Compound & Space group & Case & Functional & Remark & Result \\
\hline
Sr atom dissolved interstitially in amorphous Al$_2$O$_3$ & - & Fermi level in the centre of the gap & r²SCAN+rVV10 on r²SCAN geometries & not checked against measurements; a learned potential made the glass & equilibrium charge state 2 e \\
an extra Al atom in amorphous SiOₓ with x = 1.75 & - & Fermi level at mid-gap & r2SCAN & not checked against measurements; the glass is a bond-switching model & equilibrium charge state 1 e \\
Na atom dissolved interstitially in amorphous InGaZnO$_4$ & - & Fermi level in the centre of the gap & r2SCAN & not checked against measurements; a learned potential made the glass & equilibrium charge state 1 e \\
Si & Fd-3m & Ti on Si's site at the Lomer edge dislocation, Burgers vector 1/2⟨110⟩, line along ⟨110⟩, glide plane (001), core structure: 5/7 ring, one defect per 15.4 Å of line & HSE06 on r²SCAN geometries & not checked against measurements; the crystal between the cell's cores is strongly sheared & equilibrium charge state q at the dislocation core for E$_F$ = E$_{VBM}$ + E$_g$/2 0.00 e; ground-state charge of the defect in bulk material away from the dislocation, E$_F$ at the middle of the band gap 0.00 e; bulk defect level (0/-1) above E$_v$ 0.96 eV \\
Al atom dissolved interstitially in amorphous CaMgSi$_2$O$_6$ & - & Fermi level in the centre of the gap & DD-PBE0 on r²SCAN geometries & not checked against measurements; a learned potential made the glass & equilibrium charge state 3 e \\
Al atom dissolved interstitially in amorphous ZrSiO$_4$ & - & Fermi level in the centre of the gap & r2SCAN & not checked against measurements; a learned potential made the glass & equilibrium charge state 3 e \\
GaAs & F-43m & Be on Ga's site at the As core of the 90° Shockley partial, Burgers vector 1/6⟨112⟩, line along ⟨110⟩, glide plane (111), core structure: glide set, with the double-period reconstruction, one defect per 16.0 Å of line & HSE06 on r²SCAN geometries & not checked against measurements & equilibrium charge state q at the dislocation core for E$_F$ = E$_{VBM}$ + E$_g$/2 -1 e; ground-state charge of the defect in bulk material away from the dislocation, E$_F$ at the middle of the band gap -1 e \\
Li atom dissolved interstitially in amorphous Sc$_2$O$_3$ & - & Fermi level in the centre of the gap & PBEsol on r²SCAN geometries & not checked against measurements; a learned potential made the glass & equilibrium charge state 1 e \\
K atom dissolved interstitially in amorphous Al$_2$SiO$_5$ & - & Fermi level in the centre of the gap & r²SCAN+rVV10 on r²SCAN geometries & not checked against measurements; a learned potential made the glass & equilibrium charge state 1 e \\
an extra Li atom in amorphous SnO2 & - & Fermi level at mid-gap & HSE06 on r²SCAN geometries & not checked against measurements; a learned potential made the glass & equilibrium charge state 1 e \\
an extra Sn atom in amorphous SiO2 & - & Fermi level at mid-gap & r²SCAN+rVV10 on r²SCAN geometries & not checked against measurements; a learned potential made the glass & equilibrium charge state 1 e \\
Mg atom dissolved interstitially in amorphous Al$_2$SiO$_5$ & - & Fermi level in the centre of the gap & HSE06 on r²SCAN geometries & not checked against measurements; a learned potential made the glass & equilibrium charge state 2 e \\